rhombohedral CsScHf₃Zr₈N₁₆ (R3̄m) by r2SCAN meta-GGA -> driving force (−ΔE) for reaction with solid copper 0.00 eV per Cu atom, weight gain in the first step of copper uptake 0.0 %
monoclinic HfNF (P2₁/c) by r2SCAN meta-GGA -> driving force (−ΔE) for reaction with solid copper 0.00 eV per Cu atom, weight gain in the first step of copper uptake 0.0 %